Computed values

Compound & Space group & Case & Theory & Remark & Result \\
\hline
slab model of the antipolar orthorhombic Pbca Hf$_{0.5}$Zr$_{0.5}$O$_{2}$ (010) surface (free-standing, 6 cation layers) & - & 10.0 x 5.2 x 5.1 Å reference cell for hkl, interleaved Hf and Zr planes, top and bottom surfaces each with 5 H$_{2}$O adsorbed per 51 Å² cell & one-shot HSE06 on r²SCAN+rVV10 orbitals and geometries & not checked against measurements; some molecules are loosely bound and turn easily; sensitive to the arrangement of H; the k-mesh can miss a band edge & electron affinity (from the bulk band edge, face with the higher vacuum level) 1.11 eV; electron affinity (from the bulk band edge, face with the lower vacuum level) 0.91 eV \\
vacancy on an O site in an Mo(110)/a-Al$_{2}$O$_{3}$/Mo(110) stack enriched by 6.2 O atoms per square nanometre & - & N = 8.9×10¹³ cm⁻², a-Al$_{2}$O$_{3}$ site coordinated to 3 Al, 5.9 Å from the electrode's outermost plane at interface 2 & LAK & one site in one model; not checked against measurements & formation energy at the electrode's Fermi level (against O2 molecules) 6.65 eV; scavenging energy to move this site's O into the electrode (negative if favourable) (between the electrode's inner atoms) 5.62 eV; energy to move this site's O to the nearer interface (negative if favourable) 2.58 eV \\
Be-alloyed rock-salt MgO containing 6 Be in place of Mg per 16 formula units & - & minimum-energy configuration among those sampled, fully optimized, P1 symmetry, a ≤ b ≤ c in pseudocubic notation, monodomain, clamped-cell response at 0 K & r²SCAN+rVV10 with PBEsol's Born charges and ε∞ & this method missed its lab check; the rock-salt cell is probably only metastable; the rock-salt cell is far from its ideal form; r2SCAN+rVV10 misses the rise in permittivity seen in real (Be,Mg)O films & lowest principal static permittivity 6.69; middle principal static permittivity 8.42; highest principal static permittivity 18.1 \\
SiC & F$\bar{4}$3m & cleavage fracture on (110) planes & DFT (r2SCAN) & this method missed its lab check; leaves out plastic flow and lattice trapping & Griffith mode-I fracture toughness (lowest over the crack front's directions) 1.69 MPa m^0.5; Griffith mode-I fracture toughness (highest over the crack front's directions) 1.84 MPa m^0.5 \\
amorphous Al$_{2}$O$_{3}$ surface with an OH density of 7.2 nm⁻² & - & reaction Mo(CO)6 → Mo(CO)5* + CO at a full inhibitor layer of acetylacetone (enol) (bound by Hacac + OH* → C5H7O2* + H2O; 3.6 per nm²), lateral cell area 1.11 nm², under 10 Pa of gas & transition-state theory on rev-vdW-DF2//r²SCAN+rVV10 & not checked against measurements; a surface atom is drawn up, over an unknown barrier; an unconfirmed saddle; one patch of a glass that a learned potential made; the slab has a lower form; with estimated vibrations & log10 of the net rate per site in s⁻¹, ignoring competing reactions (150 °C) -19.4; log10 of the net rate per site in s⁻¹, ignoring competing reactions (250 °C) -15.7; log10 of the net rate per site in s⁻¹, ignoring competing reactions (350 °C) -13.1 \\
solid C7H12Cl3N3Si (SMILES Cl[Si-]1(Cl)(Cl)N2CCC[N+]3=C2N1CCC3) & - & molecular crystal in the P21/c structure, primitive cell of 4 formula units & rev-vdW-DF2 & - & density 1.601 g/cm³; lattice constant along the unique axis 8.070 Å \\
adjacent S vacancies on opposite sides of the layer in free-standing monolayer 1T-ZrS$_{2}$ & - & - & r²SCAN+rVV10 & a shallow level, mostly set by the cell's size; depends on the cell's size; the same atoms are lower as another defect; such values missed their lab check & transition level above valence band (+1/0) 1.34 eV; transition level below conduction band (+1/0) 0.19 eV; transition level relative to the vacuum level (+1/0) -5.46 eV \\
MoSi2 & I4/mmm & dissolved Na, rich limits set by the pure elements or spontaneous vacancies, ignoring other compounds & RPBE on r²SCAN geometries & the same calculation in r2SCAN missed its lab check; may not be converged with the cell's size; this route is in doubt & equilibrium activation energy of diffusion by Si vacancies, from its most stable site (Mo-rich) 2.43 eV; equilibrium activation energy of diffusion by Si vacancies, from its most stable site (Si-rich) 3.16 eV \\
bare Ru(0001) & - & RuO4 adsorbed on a full inhibitor layer of bis(dimethylamino)dimethylsilane (bound by SiMe2(NMe2)2 → SiC6H17N2* + ½ H2; 1.9 per nm²), 1.57 nm² cell, gas at 10 Pa & transition-state theory on optB88-vdW//r²SCAN+rVV10 & not checked against measurements; the adsorbed precursor is ionized, so this holds only at about one per cell; with estimated vibrations & log10 of the equilibrium fractional coverage by the intact molecule, ignoring reactions (250 °C) 0.0 \\
O-vacancy defect in amorphous In$_{2}$O$_{3}$ & - & site-averaged & HSE06 (relaxed in HSE06) & a learned potential made the glass; not checked against measurements & lowest single-hop barrier (charge +2, the vacancy moves) 0.61 eV \\
amorphous In-Ga-Zn oxide (In:Ga:Zn = 3:1:2) & - & In atom (neighbours O at 2.11, 2.13, 2.27, 2.30 and 2.34 Å; H at 1.85 Å; nearest metal Zn at 3.05 Å; 1.85 Å from the defect) at an O vacancy holding one H (charge -1; as H on metal; the missing O was bonded to 4 In; nearest metals In at 1.9 Å, In at 2.0 Å, In at 2.3 Å, In at 2.3 Å and Ga at 3.5 Å) & DFT (r2SCAN) & such values missed their lab check, which had only other elements; a learned potential made the glass; metals trap two of the electrons, and in HSE06 such forms are almost never as stable as charge +1 & quadrupole coupling C_Q of ¹¹⁵In 261 MHz; field-gradient asymmetry η 0.69 \\
product complex for the gas-phase ligand-exchange reaction MoOCl$_{4}$ + Al(C$_{2}$H$_{5}$)$_{3}$ → MoO(C$_{2}$H$_{5}$)Cl$_{3}$ + Al(C$_{2}$H$_{5}$)$_{2}$Cl & - & multiplicity: singlet & ωB97X-D3(BJ) & - & Al-Cl distance (bond that the reaction forms) 2.26 Å; Al-Cl Mayer bond order (bond that the reaction forms) 0.69 \\